First-principles data

Calculations on B at the C position in 3C-SiC (charge -1, no free-carrier scattering, 1e20 defects/cm³) with HSE06 (partly with r2SCAN force constants) + T-matrix and Boltzmann transport (remark: the same calculation in r2SCAN missed its lab check on dopants that give free carriers; the defect's scattering is probably a little low; the change in the bonds probably reaches beyond the atoms calculated) yield a lattice thermal conductivity at 300 K (with only the defect's force-constant change) of 477 W/(m K).